* cubic LaTiO3, biaxially strained by +1.2% in the (001) plane: DFT (r2SCAN) mean density of states in a window of roughly ±0.2 eV centred on EF 0.416 states/eV per atom, strain energy 3.246 meV/atom, avg. in-plane stress (+ = tension) 3.897 GPa
* BiSbSe3, 2D form: hybrid DFT (HSE06) calculated band gap Eg 1.14 eV
* LiCu7O4 (C2/m): DFT (PBEsol) E_f -0.56 eV/atom
* Zr3SiO8 (P-4m2): SevenNet-0+D3(BJ) (machine-learned potential) E_f -2.96 eV/atom
* MgZn3O4 (I-42m), biaxially strained by -3% in the (100) plane: PET-OMat-S+D3(BJ) (machine-learned potential) average volume per atom 11.8 A^3/atom
* tetragonal Bi2Pd, [110] axis strained uniaxially by -3.6%: PBE+D3(BJ) average strain perpendicular to the loading direction 1.501 %
* HfNbO4 (R-3m), +2.4% uniaxial strain along [0001]: DFT (PBE) mean density of states in a window of roughly ±0.2 eV centred on EF 0.927 states/eV per atom, strain energy 2.221 meV/atom, σ_uniaxial (tensile > 0) 3.658 GPa
* LaInN2 (P4/mmm): DFT (r2SCAN) mean density of states in a window of roughly ±0.2 eV centred on EF 0.273 states/eV per atom, mean carrier speed at the Fermi energy 2.778 10⁵ m/s
* Cr2As (P4/nmm): DFT-LDA (remark: doubtful) mean density of states in a window of roughly ±0.4 eV centred on EF 1.043 states/eV per atom
* Li2TaNbO6 (R3), R3 chemical order, 23% hetero-pairs: DFT (PBEsol) E_f -2.57 eV/atom
* BaCa2Ti3O9 (Cmmm): rigid-ion Morse (force field) polycrystalline shear modulus in the Voigt-Reuss-Hill approximation 94.26 GPa, VRH-averaged elastic modulus E 239.0 GPa, polycrystalline Poisson's ratio ν (Hill average) 0.268, polycrystalline longitudinal sound velocity 7.944 km/s, vt (polycrystal) 4.474 km/s, elastic-constant Debye temperature TD 649.5 K
* Li4In2SbAs (P4/mmm): LAK (remark: doubtful) mean density of states in a window of roughly ±0.2 eV centred on EF 0.211 states/eV per atom
* W3MoS8 (Imm2): rev-vdW-DF2 (remark: doubtful) electron effective mass m* 0.54 m_0
* TaPtS4 (P2/m): PBE+D3(BJ) density 7.308 g/cm3, mean nearest-neighbor separation 2.425 Å, a-axis lattice constant 5.490 Å, b 3.495 Å, cell parameter along the c axis 5.972 Å, cell angle beta (conventional cell) 90.50 degrees
* TiTaSi2 (Pmm2): DFT (PBE) mean density of states in a window of roughly ±0.2 eV centred on EF 0.568 states/eV per atom
* InGa4PSb4 (R3m), biaxially strained by +3% in the (10-10) plane: PET-OMat-S (machine-learned potential) average volume per atom 30.6 A^3/atom
* Mo2Nb3C2N3 (Amm2): SevenNet-0 (machine-learned potential) E_f -0.52 eV/atom
* ScInN2 (P3m1): SevenNet-0 (machine-learned potential) c44 42.29 GPa
* Nb2O5 (Pbam), at 10 GPa: GLLB-SC calculated band gap Eg 3.95 eV [experimental value: Nb2O5 (U3O8 type) at ambient pressure: band gap 3.3 eV]
* In2SeS (P-6m2): DFT-LDA calculated band gap Eg 0.28 eV
* Al2O3 (Pna21), biaxially strained by +2% in the (001) plane: PET-OMat-S+D3(BJ) (machine-learned potential) strain energy 9.983 meV/atom, avg. in-plane stress (+ = tension) 8.509 GPa
* PbGeC2 (P-4m2), [110] axis strained uniaxially by -2%: DFT (PBE) average volume per atom 15.4 A^3/atom
* Y5Ni2Bi (I4/mcm), -1.2% biaxial strain in the (001) plane: DFT (PBEsol) average volume per atom 24.0 A^3/atom
* Mg6SiSnGe (Imm2), biaxially strained by +2.4% in the (010) plane: PET-OMat-S (machine-learned potential) average volume per atom 24.0 A^3/atom
* Pt10Zn3Sn3 (Amm2), +1.2% biaxial strain in the (100) plane: rev-vdW-DF2 mean density of states in a window of roughly ±0.4 eV centred on EF 0.312 states/eV per atom
* AlN (P-6m2): HSE06@PBE calculated band gap Eg 1.25 eV [experimental value: AlN (hexagonal, P63mc): band gap 6.0 eV]
* CoCu3Al8 (C2), biaxially strained by +0.5% in the (001) plane: PET-MAD-S 1.6 (machine-learned potential) average volume per atom 14.2 A^3/atom
* AlBN2 (P-6m2): PBE+D3(BJ) a-axis lattice constant 2.876 Å, cell parameter along the c axis 6.223 Å, density 2.452 g/cm3, mean nearest-neighbor separation 1.660 Å
* In3GaAsSb3 (Pmm2): r²SCAN+rVV10 calculated band gap Eg 0.00 eV
* Cr2OsO6 (P42/mnm): PBE+U net magnetic moment μ 0.00 μ_B/atom
* CsNaF2 (P4/mmm): DFT (PBE) average volume per atom 22.9 A^3/atom
* Pt2PdNiSi4 (Pm): DFT (r2SCAN) mean density of states in a window of roughly ±0.2 eV centred on EF 0.262 states/eV per atom